Calculated properties

CH2CCHCCH adsorbed on Mo(321) by rev-vdW-DF2 -> shortest C–Mo bond length between adsorbate and surface 2.16 Å, maximum C-H bond length within the adsorbate 1.11 Å, length of the longest C-C bond within the adsorbed species 1.46 Å
COH adsorbed on Si-terminated Mo3Si(110) by rev-vdW-DF2 -> shortest C–Mo bond length between adsorbate and surface 2.12 Å, shortest C–Si bond length between adsorbate and surface 2.31 Å, internal C-O bond length of the adsorbate 1.36 Å, internal O-H bond length of the adsorbate 0.98 Å